Calculated properties

Q: What does r2SCAN give for Mg3Rh2Ag (Cmmm)?
A: The number of electrons in occupied 4d states per Rh atom is 8.9, the Rh 4d-band center vs. E_F (occupied states) is -1.94 eV, the number of electrons in occupied 4d states per Ag atom is 9.9 and the Ag 4d-band center vs. E_F (occupied states) is -5.55 eV.

Task: estimate the r2SCAN result for La2Mg4FeCu (Amm2).
Answer: number of electrons in occupied 5d states per La atom 2.9, La 5d-band center vs. E_F (occupied states) -1.61 eV, number of electrons in occupied 4f states per La atom 0.2, La 4f-band center vs. E_F (occupied states) -1.11 eV, number of electrons in occupied 3d states per Fe atom 6.9 and Fe 3d-band center vs. E_F (occupied states) -2.23 eV

Q: What does r2SCAN give for ordered Ti2Ga0.5Al2.5 (P4/m)?
A: The number of electrons in occupied 3p states per Al atom is 2.3 and the Al 3p-band center vs. E_F (occupied states) is -3.22 eV.

Task: estimate the r2SCAN+U result for MgGaCrO4 (P4122).
Answer: number of electrons in occupied 2p states per O atom 5.1 and centre of gravity of the occupied O 2p states with respect to the top of the valence band -3.04 eV

Q: What does r2SCAN give for ZrZn2Sn (P4/mmm)?
A: The number of electrons in occupied 5p states per Sn atom is 3.3 and the Sn 5p-band center vs. E_F (occupied states) is -3.87 eV.

Task: estimate the r2SCAN result for AgAl(SO4)2 (C2/m).
Answer: number of electrons in occupied 2p states per O atom 4.9 and centre of gravity of the occupied O 2p states with respect to the top of the valence band -4.22 eV

Q: What does r2SCAN give for ordered V2In0.5Al0.5N (P-6m2)?
A: The number of electrons in occupied 3d states per V atom is 3.8, the V 3d-band center vs. E_F (occupied states) is -2.47 eV, the number of electrons in occupied 5s states per In atom is 1.0, the In 5s-band center vs. E_F (occupied states) is -6.53 eV, the number of electrons in occupied 5p states per In atom is 2.3 and the In 5p-band center vs. E_F (occupied states) is -4.01 eV.

Q: What does r2SCAN give for NaBaPO4 (P3m1)?
A: The number of electrons in occupied 5p states per Ba atom is 5.9, the centre of gravity of the occupied Ba 5p states with respect to the top of the valence band is -10.41 eV, the number of electrons in occupied 3p states per P atom is 1.1, the centre of gravity of the occupied P 3p states with respect to the top of the valence band is -4.64 eV, the number of electrons in occupied 2p states per O atom is 5.2 and the centre of gravity of the occupied O 2p states with respect to the top of the valence band is -2.36 eV.

Q: What does r2SCAN+U give for TlIn2PuCl6 (P2_1/c)?
A: The number of electrons in occupied 6s states per Tl atom is 1.9, the centre of gravity of the occupied Tl 6s states with respect to the top of the valence band is -4.09 eV, the number of electrons in occupied 6p states per Tl atom is 0.7, the number of electrons in occupied 5s states per In atom is 1.9, the centre of gravity of the occupied In 5s states with respect to the top of the valence band is -2.20 eV and the number of electrons in occupied 5p states per In atom is 0.7.

Task: estimate the r2SCAN result for Y3Rh4Ge13 (Pm-3n).
Answer: number of electrons in occupied 4p states per Ge atom 2.6 and Ge 4p-band center vs. E_F (occupied states) -3.56 eV

Q: What does r2SCAN give for perovskite NaOsO3?
A: The number of electrons in occupied 5d states per Os atom is 5.3, the centre of gravity of the occupied Os 5d states with respect to the top of the valence band is -4.86 eV, the number of electrons in occupied 2p states per O atom is 5.0 and the centre of gravity of the occupied O 2p states with respect to the top of the valence band is -4.47 eV.

Q: What does r2SCAN+rVV10 give for Au4Sn2Bi3 (C2/m)?
A: The number of electrons in occupied 6s states per Bi atom is 1.9, the Bi 6s-band center vs. E_F (occupied states) is -10.98 eV, the number of electrons in occupied 6p states per Bi atom is 3.2 and the Bi 6p-band center vs. E_F (occupied states) is -3.09 eV.

Task: estimate the r2SCAN result for Mg14FeZn (Amm2).
Answer: number of electrons in occupied 3d states per Fe atom 6.8, Fe 3d-band center vs. E_F (occupied states) -2.91 eV, number of electrons in occupied 3d states per Zn atom 10 and Zn 3d-band center vs. E_F (occupied states) -7.38 eV

Task: estimate the r2SCAN+rVV10 result for FrPt2Se3 (R-3m).
Answer: number of electrons in occupied 5d states per Pt atom 8.7, centre of gravity of the occupied Pt 5d states with respect to the top of the valence band -2.48 eV, number of electrons in occupied 4p states per Se atom 4.5 and centre of gravity of the occupied Se 4p states with respect to the top of the valence band -2.96 eV

Q: What does r2SCAN+rVV10 give for MnMoS4 (Cmm2)?
A: The number of electrons in occupied 3d states per Mn atom is 5.6, the centre of gravity of the occupied Mn 3d states with respect to the top of the valence band is -3.05 eV, the number of electrons in occupied 4d states per Mo atom is 5.1, the centre of gravity of the occupied Mo 4d states with respect to the top of the valence band is -3.97 eV, the number of electrons in occupied 3p states per S atom is 4.3 and the centre of gravity of the occupied S 3p states with respect to the top of the valence band is -4.06 eV.

Task: estimate the r2SCAN result for LaScAu2Ga2 (P-3m1).
Answer: number of electrons in occupied 5d states per Au atom 9.5, Au 5d-band center vs. E_F (occupied states) -5.22 eV, number of electrons in occupied 4s states per Ga atom 1.3, Ga 4s-band center vs. E_F (occupied states) -6.63 eV, number of electrons in occupied 4p states per Ga atom 2.6 and Ga 4p-band center vs. E_F (occupied states) -2.54 eV

Q: What does r2SCAN give for MoRh6Ga (P4/mmm)?
A: The number of electrons in occupied 4p states per Ga atom is 2.1 and the Ga 4p-band center vs. E_F (occupied states) is -3.96 eV.

Task: estimate the r2SCAN result for NaCuF4 (P2_1/c).
Answer: number of electrons in occupied 3d states per Cu atom 8.8, centre of gravity of the occupied Cu 3d states with respect to the top of the valence band -2.38 eV, number of electrons in occupied 2p states per F atom 5.6 and centre of gravity of the occupied F 2p states with respect to the top of the valence band -2.45 eV

Q: What does r2SCAN+rVV10 give for CdAs2 (P4_12_12)?
A: The number of electrons in occupied 4d states per Cd atom is 10, the centre of gravity of the occupied Cd 4d states with respect to the top of the valence band is -8.36 eV, the number of electrons in occupied 4s states per As atom is 1.7, the centre of gravity of the occupied As 4s states with respect to the top of the valence band is -10.69 eV, the number of electrons in occupied 4p states per As atom is 3.7 and the centre of gravity of the occupied As 4p states with respect to the top of the valence band is -2.76 eV.

Task: estimate the r2SCAN result for Ta6Mo5Ga (Immm).
Answer: number of electrons in occupied 5d states per Ta atom 3.9, Ta 5d-band center vs. E_F (occupied states) -2.22 eV, number of electrons in occupied 4d states per Mo atom 5.3, Mo 4d-band center vs. E_F (occupied states) -2.11 eV, number of electrons in occupied 4s states per Ga atom 1.1 and Ga 4s-band center vs. E_F (occupied states) -7.41 eV

Q: What does r2SCAN give for FrBi4F13 (I-4)?
A: The number of electrons in occupied 6s states per Bi atom is 1.8, the centre of gravity of the occupied Bi 6s states with respect to the top of the valence band is -6.80 eV, the number of electrons in occupied 6p states per Bi atom is 1.0, the centre of gravity of the occupied Bi 6p states with respect to the top of the valence band is -3.35 eV, the number of electrons in occupied 2p states per F atom is 5.6 and the centre of gravity of the occupied F 2p states with respect to the top of the valence band is -2.15 eV.

Task: estimate the r2SCAN+rVV10 result for CdCN3H6I3 (Cc).
Answer: number of electrons in occupied 4d states per Cd atom 10, centre of gravity of the occupied Cd 4d states with respect to the top of the valence band -7.57 eV, number of electrons in occupied 2p states per C atom 1.8, centre of gravity of the occupied C 2p states with respect to the top of the valence band -7.10 eV, number of electrons in occupied 2p states per N atom 4.2 and centre of gravity of the occupied N 2p states with respect to the top of the valence band -6.00 eV

Q: What does r2SCAN give for Mn22GeC6 (P-1)?
A: The number of electrons in occupied 3d states per Mn atom is 5.7, the Mn 3d-band center vs. E_F (occupied states) is -2.91 eV, the number of electrons in occupied 4s states per Ge atom is 1.5, the Ge 4s-band center vs. E_F (occupied states) is -9.92 eV, the number of electrons in occupied 4p states per Ge atom is 3.4 and the Ge 4p-band center vs. E_F (occupied states) is -4.30 eV.

Task: estimate the r2SCAN result for ordered BaZn2Sn1.5Ge0.5 (P-4m2).
Answer: number of electrons in occupied 5p states per Ba atom 6.0, Ba 5p-band center vs. E_F (occupied states) -13.77 eV, number of electrons in occupied 3d states per Zn atom 10, Zn 3d-band center vs. E_F (occupied states) -7.55 eV, number of electrons in occupied 5s states per Sn atom 1.7 and Sn 5s-band center vs. E_F (occupied states) -7.40 eV

Q: What does r2SCAN+U give for ZrW4O12 (I4/mmm)?
A: The number of electrons in occupied 4d states per Zr atom is 1.7, the centre of gravity of the occupied Zr 4d states with respect to the top of the valence band is -5.29 eV, the number of electrons in occupied 5d states per W atom is 3.2, the centre of gravity of the occupied W 5d states with respect to the top of the valence band is -5.14 eV, the number of electrons in occupied 2p states per O atom is 4.9 and the centre of gravity of the occupied O 2p states with respect to the top of the valence band is -4.56 eV.

Task: estimate the r2SCAN+rVV10 result for C14H20CoN10O8 (P-1).
Answer: number of electrons in occupied 2p states per N atom 3.4, centre of gravity of the occupied N 2p states with respect to the top of the valence band -5.47 eV, number of electrons in occupied 1s states per H atom 0.5 and centre of gravity of the occupied H 1s states with respect to the top of the valence band -7.94 eV

Q: What does r2SCAN+rVV10 give for C26H20B2Br2N4O4 (P-1)?
A: The number of electrons in occupied 2p states per O atom is 4.9, the centre of gravity of the occupied O 2p states with respect to the top of the valence band is -3.69 eV, the number of electrons in occupied 2p states per N atom is 3.5, the centre of gravity of the occupied N 2p states with respect to the top of the valence band is -4.37 eV, the number of electrons in occupied 4p states per Br atom is 5.1 and the centre of gravity of the occupied Br 4p states with respect to the top of the valence band is -2.18 eV.

Task: estimate the r2SCAN result for La2Co3 (Fdd2).
Answer: number of electrons in occupied 5d states per La atom 2.4, La 5d-band center vs. E_F (occupied states) -2.07 eV, number of electrons in occupied 4f states per La atom 0.2, La 4f-band center vs. E_F (occupied states) -1.44 eV, number of electrons in occupied 3d states per Co atom 7.8 and Co 3d-band center vs. E_F (occupied states) -2.10 eV

Q: What does r2SCAN give for LaPdAl (P-62m)?
A: The number of electrons in occupied 3p states per Al atom is 2.1 and the Al 3p-band center vs. E_F (occupied states) is -2.30 eV.

Task: estimate the r2SCAN+rVV10 result for KBr2Cl6 (C2/c).
Answer: number of electrons in occupied 3p states per K atom 6.0, K 3p-band center vs. E_F (occupied states) -11.87 eV, number of electrons in occupied 4p states per Br atom 4.7, Br 4p-band center vs. E_F (occupied states) -2.63 eV, number of electrons in occupied 3p states per Cl atom 5.2 and Cl 3p-band center vs. E_F (occupied states) -2.17 eV

Q: What does r2SCAN give for Zr6In5Sn (Immm)?
A: The number of electrons in occupied 5s states per Sn atom is 1.3, the Sn 5s-band center vs. E_F (occupied states) is -8.11 eV, the number of electrons in occupied 5p states per Sn atom is 2.8 and the Sn 5p-band center vs. E_F (occupied states) is -3.19 eV.

Task: estimate the r2SCAN+rVV10 result for GeH2At2 (C2/m).
Answer: number of electrons in occupied 6p states per At atom 5.0 and centre of gravity of the occupied At 6p states with respect to the top of the valence band -1.85 eV